We ran HSE06-D3(BJ)//r2SCAN+rVV10 with a ωB97M-V cluster correction on the reaction O-SiMe2Cl* + H2O → O-SiMe2(OH)* + HCl (co-reactant's ligand exchange; following O-H* + SiMe2Cl2 → O-SiMe2Cl* + HCl; the grafted Si is bonded to one O of the surface) on α-cristobalite SiO2(101) with 4.9 single silanols per nm² (1.63 nm² cell) (remark: r2SCAN+rVV10 missed its lab check on barriers; a higher saddle may lie on the way) and found that its reaction barrier with respect to the adsorbed initial state is 1.09 eV, its barrier height measured from the separated reactants is 0.37 eV and its reverse activation barrier Ea,r with respect to the adsorbed products is 0.95 eV.